Calculated properties

YBO3 (Pnma) was studied in DFT-HSE06, where its theoretical E_gap equals 6.67 eV.

Within DFT-r2SCAN, tetragonal ZnCo4 (I4/m) is found to have a crystallographic density D_x of 8.89 g/cc, a cohesion energy of 4.04 eV/atom and a Fermi-level density of states of 0.617 per eV per atom.

Y(BH4)3 (Fm-3c) was studied in r2SCANh, where its ΔE for H2 release equals 0.40 eV per molecule and its first-step weight loss due to H2 release equals 8.50 %.

FeInO3 (C2/m) was studied in DFT-r2SCAN, where its bulk modulus B_0 equals 140 GPa.